Calculated properties

* monoclinic Bi8Te3S9 (space group Pm): r²SCAN+D3(BJ) (remark: doubtful: the cell and its end members may not have kept one structure) E_mix (ref. Bi2S3 and Bi2Te3, both Pnma) 21.66 meV per atom